crystal	symmetry	case	functional	remark	result
layer-ordered wurtzite AlN with B on 8.33% of cation sites, filling one basal plane after the next adjacent one	-	no applied stress or strain, modeled with an Al44B4N48 cell	r2SCAN+rVV10	-	static dielectric constant perpendicular to c at fixed strain 8.42; ε∥(0) for E ∥ c at fixed strain 9.39
a-SiO2 (4.1 OH/nm²)	-	dichlorobis(cyclopentadienyl)hafnium adsorbed on a full inhibitor layer of (dimethylamino)trimethylsilane (bound by SiMe3(NMe2) + H* → SiC3H9* + C2H7N; 2.8 per nm²), 1.45 nm² supercell	transition-state theory on ωB97M-V//r2SCAN+rVV10	not checked against measurements; one patch of a glass that a learned potential made; the slab has a lower form; with estimated vibrations	Arrhenius desorption activation energy of the intact molecule at 250 °C 0.65 eV; log10(k_des/s⁻¹) for molecular desorption at 150 °C 9.9; log10(k_des/s⁻¹) for molecular desorption at 250 °C 11.4; log10(k_des/s⁻¹) for molecular desorption at 350 °C 12.4
transition state (TS) of Si(CH3)3(OCH3)(g) + cyclo[CH2SiH2CH2SiH2](g) → Si(CH3)3(CH2SiH2CH2SiH2OCH3)(g)	-	singlet path; second reactant: a molecular model of a carbosilane ring of two Si; surface modeled: a low-k organosilicate	ωB97X-D3(BJ)	-	forming Si–O bond length 1.78 Å; Mayer bond order of the forming Si-O bond 0.69
gas-phase dissociative ionization e⁻ + GeMe2(OH)2 → GeMe2(OH) + OH⁺ + 2 e⁻	-	-	ωB97M-V//ωB97X-D3(BJ)	not checked against measurements	thermochemical reaction threshold ΔE(0 K) 17.56 eV
nickel monoaluminide	Pm-3m, #221	isolated 0.74 nm thick (111) slab, 9 atomic layers thick, Al-terminated top and bottom, top side covered with 7.1 ordered N adatoms per nm²	r2SCAN meta-GGA	-	Fermi-level DOS normalized per conductor atom 0.765 states/(eV atom)
α-PbO2-type polymorph of TiO2 with 3 substitutional Te (Ti site) per 8 TiO2 units	-	one SQS supercell relaxed to zero stress, P1 symmetry	HSE06 on r2SCAN+rVV10 geometries	not checked against measurements; the α-PbO2-type cell is partly reconstructed; the α-PbO2-type cell's phonons weren't tested	calculated band gap 3.62 eV
an O vacancy in amorphous InGaZnO4	-	mean over samples	r2SCAN + transition-state theory	a learned potential made the glass; not checked against measurements	log10 D_eff [cm²/s] (T = 100 °C, EF = CBM, trapping at q = 0) -19.1; log10 D_eff [cm²/s] (T = 200 °C, EF = CBM, trapping at q = 0) -15.4; log10 D_eff [cm²/s] (T = 300 °C, EF = CBM, trapping at q = 0) -12.9; log10 D_eff [cm²/s] (T = 400 °C, EF = CBM, trapping at q = 0) -11.3
gas-phase reaction P(NMe2)2 → P(NMe2) + NMe2	-	-	a collision-limit estimate on ωB97M(2)//PBE0-D3(BJ)	not checked against measurements	log10 of an upper bound on the high-pressure rate constant in s⁻¹ at 200 °C -11.1; log10 of an upper bound on the high-pressure rate constant in s⁻¹ at 300 °C -6.0; log10 of an upper bound on the high-pressure rate constant in s⁻¹ at 400 °C -2.3
gaseous GaOF	-	name: fluorooxogallium	ωB97M-V//ωB97X-D3(BJ)	-	gallium 4s content of the orbital containing the added electron in the relaxed negative ion 42 %; oxygen 2p content of the orbital containing the added electron in the relaxed negative ion 24 %; gallium 4p content of the orbital containing the added electron in the relaxed negative ion 16 %; fluorine 2p content of the orbital containing the added electron in the relaxed negative ion 8 %; proportion of the added electron's orbital lying outside the occupied shells of the free atoms at the optimized anion geometry 9 %; rms radius of the anion orbital holding the extra electron after geometry relaxation 1.9 Å
WO2Cl2* + H* → WO2Cl* + HCl* step on the (110) surface of W	-	-	harmonic transition-state theory on rev-vdW-DF2	this method missed its lab check on barriers; probably too high; no saddle, and the path may rise further	common logarithm of the rate constant of the back reaction in s⁻¹ per site, at 300 °C and unit coverages 9.9
TS1 for In–P cleavage by HCl in the InP cluster model InCl2(H2O)-PH2 in aqueous solution	-	3 further explicit waters, etchant at 1 mol/L, its parts already together, a path on which the metal first binds the new group; at this point: In-Cl forms	B3LYP-D4/C-PCM	-	In–P distance to the leaving group 2.502 Å; abs(ν_imag) 55 cm-1; forming In–Cl bond distance 3.155 Å; entering group–reaction centre–leaving group angle 82 °
gas-phase reaction NiI → Ni + I	-	-	r2SCAN-D4//PBE0-D3(BJ)	spin-orbit coupling is treated only roughly; a ground state's spin is unsure	enthalpy of bond dissociation at 298 K 267.9 kJ/mol